First-principles data

With HSE06, we obtain for Mg2GaAlIn2O8 [Cm] a median energy of the optical transitions of 11.82 eV and an energy of mixing from Mg2GaAl3O8 and Mg2GaIn3O8 in the R3m structure of 42.55 meV/atom.
With GW (G₀W₀@r2SCAN), we obtain for MgP4 [P2_1/c] a median energy of the optical transitions of 5.503 eV.
Calculations on La3LuW6O24 [P1] with PBEsol yield a median energy of the optical transitions of 7.683 eV and an energy of mixing from La2W3O12 and Lu2W3O12 in the C2/c structure of 6.518 meV/atom.
Calculations on VSe2H [R3m] with r2SCAN+rVV10 yield a median energy of the optical transitions of 3.418 eV.
With HSE06, we obtain for YMoN3 [C2/c] a median energy of the optical transitions of 6.094 eV.
Calculations on LiHfRhPb [F-43m] with LAK yield a median energy of the optical transitions of 3.180 eV.
With r²SCAN, we obtain for ilmenite-type MgGeO3 [R-3] a median energy of the optical transitions of 11.78 eV.
Calculations on Na2Li2HfO4 [P-1] with mBEEF yield a median energy of the optical transitions of 9.363 eV.
Calculations on Sn2PbGe2STe4 [P1] with SOGGA yield a median energy of the optical transitions of 1.809 eV.
Calculations on Ba4SiGe3N8 [P-4] with HSE06 yield a median energy of the optical transitions of 8.274 eV and an energy of mixing from BaSiN2 and BaGeN2 in the I-42d structure of 9.502 meV/atom.
Calculations on Mg3V2O8 [R-3m] with r²SCAN yield a median energy of the optical transitions of 7.138 eV.
With mBJ, we obtain for BeGeP2 [Fdd2] a median energy of the optical transitions of 5.349 eV.